DFT results

r2SCAN meta-GGA gives hexagonal ordered Mg1.5Cd1.5Ag (P-62m, hexagonal) a magnetic moment of 0.00 μ_B/atom. r²SCAN+rVV10 gives 2H delafossite AgAlO2 a magnetic moment of 0.00 μ_B/atom. r²SCAN0 gives monoclinic Bi11F36Sn (C2, monoclinic) (remark: the magnetic order is undecided) a magnetic moment of 0.02 μ_B/atom. HSE06 hybrid DFT gives rhombohedral HgO2Sr (R-3m, rhombohedral) a magnetic moment of 0.00 μ_B/atom. r2SCAN meta-GGA gives Ti4As3 (I-43d) a magnetic moment of 0.00 μ_B/atom. r²SCAN+rVV10 predicts that CaGeSe2 (P21/c) has a magnetic moment of 0.00 μ_B/atom. HSE06 hybrid DFT gives La8V7MoO32 (P1) (remark: the magnetic order is undecided) a magnetic moment of 0.02 μ_B/atom. r²SCAN+rVV10 gives NiAuBi2 (P-3m1) a magnetic moment of 0.00 μ_B/atom.